* aqueous cleavage of the Ge-Ge bond of GeH2(GeH3)-GeH3 (a cluster model of germanium) by water (helped by ethylenediamine), direct mechanism with no adduct intermediate, 3 additional explicit waters, etchant concentration 1 mol/L: ωB97M-V/SMD//B3LYP-D4 (remark: this method missed its lab check; no saddle was found, so a constrained structure stands in for it) electronic energy of the first transition state relative to the separated reactants (Ge-O forms, Ge-Ge breaks and 2 H transfers) 60.9 kJ/mol
* attack of OH⁻, accompanied by N(CH$_3$)$_4$⁺, that cleaves the Si–O bond of SiF$_3$-OSiH$_3$ (a molecular model of SiO$_2$) in water, associative reaction path, 1 M etchant as a preformed complex, 3 added explicit waters: ωB97M-V/SMD//B3LYP-D4 (remark: this method missed its lab check; no saddle was found, so a constrained structure stands in for it) electronic energy of the first transition state relative to the separated reactants (Si-O forms and H transfer) -25.0 kJ/mol
* the aqueous cleavage of the Sb-O bond of Sb(OH)2-OSb(OH)2 (a cluster model of the native oxide of a III-V compound of Sb) by HF with H3O⁺, 3 further explicit waters, etchant at 1 mol/L, its parts already together, associative path: ωB97M-V/SMD//B3LYP-D4 (remark: this method missed its lab check; no saddle was found, so a constrained structure stands in for it) electronic energy of the first transition state relative to the separated reactants (Sb-F forms and H transfer) -48.9 kJ/mol, electronic energy of the third transition state relative to the separated reactants (Sb-O breaks) -71.3 kJ/mol
* F⁻-induced Ge-Ge bond breaking in GeH$_2$(OH)-GeH$_3$ (a germanium cluster model) in water, 3 extra explicit H2O, [etchant] = 1 M, associative pathway: ωB97M-V/SMD//B3LYP-D4 (remark: this method missed its lab check; no saddle was found, so a constrained structure stands in for it) electronic energy of the first transition state relative to the separated reactants (Ge-F forms) 31.3 kJ/mol, electronic energy of the third transition state relative to the separated reactants (Ge-O forms) 49.1 kJ/mol
* aqueous cleavage of the Si-P bond of SiH2(OH)-PH2 (a cluster model of phosphorus-doped silicon) by HF2⁻, 3 extra explicit H2O, [etchant] = 1 M, associative pathway: ωB97M-V/SMD//B3LYP-D4 (remark: this method missed its lab check; no saddle was found, so a constrained structure stands in for it) electronic energy of the first transition state relative to the separated reactants (Si-F forms) -0.9 kJ/mol
* breaking of the Si–F bond in SiH$_3$-F by aqueous OH⁻, 3 extra explicit H2O, [etchant] = 1 M, associative pathway: ωB97M-V/SMD//B3LYP-D4 (remark: this method missed its lab check; no saddle was found, so a constrained structure stands in for it) electronic energy of the first transition state relative to the separated reactants (Si-O forms and H transfer) -16.7 kJ/mol
* aqueous-phase reaction of OH⁻ with SiH$_2$F-SiH$_3$ (Si cluster model) that breaks the Si-Si bond, 3 extra explicit H2O, [etchant] = 1 M, associative pathway: ωB97M-V/SMD//B3LYP-D4 (remark: this method missed its lab check; no saddle was found, so a constrained structure stands in for it) electronic energy of the first transition state relative to the separated reactants (Si-O forms and H transfer) -20.9 kJ/mol
* Si-Si cleavage by F⁻(aq) in SiGe modeled as the SiH(GeH$_3$)$_2$-SiH$_3$ cluster, 3 extra explicit H2O, [etchant] = 1 M, associative pathway: ωB97M-V/SMD//B3LYP-D4 (remark: this method missed its lab check; the vibrations don't confirm a saddle) electronic energy of the first transition state relative to the separated reactants (Si-F forms) -10.2 kJ/mol
* the aqueous cleavage of the Si-N bond of Si(NHSiH3)2(OH)-NHSiH3 (a cluster model of silicon nitride) by H3PO4, 3 further explicit waters, etchant at 1 mol/L, associative path: ωB97M-V/SMD//B3LYP-D4 (remark: this method missed its lab check; the vibrations don't confirm a saddle) electronic energy of the first transition state relative to the separated reactants (Si-O forms) -38.7 kJ/mol
* cleavage of the Si–C bond in SiF$_3$-CH$_2$SiH$_3$ (model cluster for SiC or SiCO) by aqueous F⁻, 3 extra explicit H2O, [etchant] = 1 M, associative pathway: ωB97M-V/SMD//B3LYP-D4 (remark: this method missed its lab check; no saddle was found, so a constrained structure stands in for it) electronic energy of the first transition state relative to the separated reactants (Si-F forms) -24.8 kJ/mol
* the aqueous cleavage of the Nb-N bond of NbO(OH)2-NHNbO(OH)2 (a cluster model of the oxidised surface of a nitride of Nb) by HF, 3 further explicit waters, etchant at 1 mol/L, a path on which the metal first binds the new group: ωB97M-V/SMD//B3LYP-D4 (remark: this method missed its lab check; the vibrations don't confirm a saddle; includes the metal's uptake of water; the metal may hold too few waters; forms with a further bridge, which can be much lower, were left out) electronic energy of the first transition state relative to the separated reactants (Nb-F forms and H transfer) -118.2 kJ/mol
* aqueous-phase scission of the germanium–oxygen bond in GeF$_3$-OGe(OH)$_3$ (a molecular model for GeO$_2$) by HCl, associative reaction path, 1 M etchant as a preformed complex, 3 added explicit waters: ωB97M-V/SMD//B3LYP-D4 (remark: this method missed its lab check; no saddle was found, so a constrained structure stands in for it) electronic energy of the first transition state relative to the separated reactants (Ge-O forms) -46.4 kJ/mol
* the aqueous cleavage of the Ge-Ge bond of GeH2(GeH3)-GeH3 (a cluster model of germanium) by F⁻ with NH4⁺, 3 further explicit waters, etchant at 1 mol/L, its parts already together, direct path with no adduct: ωB97M-V/SMD//B3LYP-D4 (remark: this method missed its lab check; no saddle was found, so a constrained structure stands in for it) electronic energy of the first transition state relative to the separated reactants (Ge-F forms and Ge-Ge breaks) 91.4 kJ/mol, electronic energy of the second transition state relative to the separated reactants (Ge-O forms) 93.5 kJ/mol
* the aqueous cleavage of the Si-N bond of Si(NH2)3-N(CH3)SiH3 (a cluster model of SiCN) by water (helped by H3PO4), 3 further explicit waters, etchant at 1 mol/L, associative path: ωB97M-V/SMD//B3LYP-D4 (remark: this method missed its lab check; no saddle was found, so a constrained structure stands in for it) electronic energy of the first transition state relative to the separated reactants (Si-O forms) -61.6 kJ/mol, electronic energy of the ninth transition state relative to the separated reactants (Si-N breaks) -96.6 kJ/mol
* the aqueous cleavage of the Si-Si bond of SiH(OSiH3)(SiH3)-SiH3 (a cluster model of silicon's native oxide) by HF2⁻, 3 further explicit waters, etchant at 1 mol/L, associative path: ωB97M-V/SMD//B3LYP-D4 (remark: this method missed its lab check; no saddle was found, so a constrained structure stands in for it) electronic energy of the first transition state relative to the separated reactants (Si-F forms) 17.4 kJ/mol
* the aqueous cleavage of the Si-Cl bond of SiH3-Cl by F⁻, 3 further explicit waters, etchant at 1 mol/L, associative path: ωB97M-V/SMD//B3LYP-D4 (remark: this method missed its lab check; no saddle was found, so a constrained structure stands in for it) electronic energy of the first transition state relative to the separated reactants (Si-F forms) -17.9 kJ/mol, electronic energy of the second transition state relative to the separated reactants (Si-Cl breaks) -67.9 kJ/mol
* Si-O acid hydrolysis of SiF$_3$-OSi(NH$_2$)$_3$ (SiON cluster model) by H$_3$O⁺(aq), 3 extra explicit H2O, [etchant] = 1 M, associative pathway: ωB97M-V/SMD//B3LYP-D4 (remark: this method missed its lab check; no saddle was found, so a constrained structure stands in for it) electronic energy of the first transition state relative to the separated reactants (Si-O forms) -68.7 kJ/mol
* aqueous cleavage of the Si-Si bond of SiF-Si under the dimer of a nine-atom cage cut from Si(100) and capped with H (a cluster model of silicon) by water, extra explicit H2O: 3, medium: pure water, mechanism: direct with no adduct: ωB97M-V/SMD//B3LYP-D4 (remark: this method missed its lab check; a structure keeps a stray imaginary mode; the vibrations don't confirm a saddle) electronic energy of the first transition state relative to the separated reactants (Si-O forms, Si-Si breaks and 2 H transfers) 54.1 kJ/mol
* wet chemical oxidation of the Ga-As bond in GaAs (cluster model Ga(OH)$_2$(H$_2$O)-AsH$_2$) by aqueous H$_2$O$_2$, 1 further explicit water, etchant at 1 mol/L, multistep oxidation: ωB97M-V/SMD//B3LYP-D4 (remark: this method missed its lab check; probably too high, as this functional overestimates saddles with a long O-O bond; includes the metal's uptake of water; the metal may hold too few waters) electronic energy of the first transition state relative to the separated reactants (As-O forms, O-O breaks and 2 H transfers) 67.0 kJ/mol
* B-O bond breaking by aqueous H$_3$PO$_4$ etchant in a BF$_2$-OSi(OH)$_3$ cluster model of BSG (borosilicate glass), 3 extra explicit H2O, [etchant] = 1 M, associative pathway: ωB97M-V/SMD//B3LYP-D4 (remark: this method missed its lab check; no saddle was found, so a constrained structure stands in for it) electronic energy of the first transition state relative to the separated reactants (B-O forms and H transfer) -51.7 kJ/mol, electronic energy of the third transition state relative to the separated reactants (B-O breaks) -30.8 kJ/mol
* HF-assisted hydrolysis of the Si-Cl bond of Si(SiH$_3$)$_3$-Cl (cluster model of halogen-etched Si) in water, 3 extra explicit H2O, [etchant] = 1 M, associative pathway: ωB97M-V/SMD//B3LYP-D4 (remark: this method missed its lab check; the vibrations don't confirm a saddle) electronic energy of the first transition state relative to the separated reactants (Si-O forms) -25.1 kJ/mol
* aqueous Si-Cl bond hydrolysis in the halogen-etched Si model cluster SiH(SiH$_3$)$_2$-Cl, +3 explicit H2O, pure H2O, associative: ωB97M-V/SMD//B3LYP-D4 (remark: this method missed its lab check; no saddle was found, so a constrained structure stands in for it) electronic energy of the first transition state relative to the separated reactants (Si-O forms) -15.6 kJ/mol